Simulation summary

formula, symmetry, theory, Debye temperature from elastic constants [K]
Sc4In2GaN7, R3m, PBEsol, 656.6
Ga2SSe2, I4_1md, PBEsol, 184.9